silicon (Si), (In_Si + Se_Si) complex, charge 0, spin 1/2, about C3v symmetry, nucleus: In with 3 Si at 2.51 Å and 1 Se at 2.74 Å, part of the defect, 4.12 Å from the atom with the most spin; PBEsol on HSE06 geometries (remark: probably depends on the cell's size; the isotropic part lacks core polarization); ¹¹⁵In isotropic hyperfine constant 17.8 MHz; ¹¹⁵In anisotropic HF coupling A_aniso (A∥ = A_iso + 2A_aniso) 6.71 MHz
bixbyite indium oxide [Ia-3], (Ga_In + O_i) complex, charge +1, spin 1/2, on the In site with 6 O at a mean 2.19 Å, about C1 symmetry, nucleus: In with 6 O at 2.09 to 2.23 Å, 3.17 Å from the atom with the most spin; HSE06 (remark: the isotropic part lacks core polarization); ¹¹⁵In isotropic hyperfine constant -21.0 MHz; ¹¹⁵In anisotropic HF coupling A_aniso (A∥ = A_iso + 2A_aniso) 0.83 MHz
indium phosphide (InP), In_P, charge +2, spin 1, about C3v symmetry, nucleus: In with 4 In at 2.85 to 3.34 Å, part of the defect and with the most spin; PBEsol on HSE06 geometries (remark: the ground state is unsure; the isotropic part lacks core polarization); ¹¹⁵In isotropic hyperfine constant -122 MHz; ¹¹⁵In anisotropic HF coupling A_aniso (A∥ = A_iso + 2A_aniso) -69.1 MHz
IGZO (InGaZnO4) [P2/m], (W_In + F_i) complex, Ga and Zn ordered in rows, charge +1, spin 1/2, on the In site with 6 O at a mean 2.19 Å, about Cs symmetry, nucleus: In with 6 O at 2.12 to 2.32 Å, 3.32 Å from the atom with the most spin, mean of 2 alike; r2SCAN on HSE06 geometries (remark: sensitive to the k-mesh; rough, as it's sensitive to the k-mesh; the isotropic part lacks core polarization); ¹¹⁵In isotropic hyperfine constant 17.9 MHz; ¹¹⁵In anisotropic HF coupling A_aniso (A∥ = A_iso + 2A_aniso) 0.43 MHz